Nb4SiC2P (P-6m2, No. 187) / r2SCAN meta-GGA / theoretical band gap E_g 0.00 eV
YRh3C (Pm-3m, No. 221) / r2SCAN meta-GGA / ΔH_f -0.55 eV/atom
NbPdGa2 (P4/mmm) / r2SCAN meta-GGA / optical reflectivity R at 450 nm 49 % / optical reflectivity R at 550 nm 53 % / optical reflectivity R at 633 nm 53 % / optical reflectivity R at 650 nm 53 %
La4P2TeS (P2/m) / r2SCAN+rVV10 / CIE L* 56 / a* -10 / CIELAB b* (+ yellow, − blue) -6 / chroma in the CIE L*a*b* colour space 11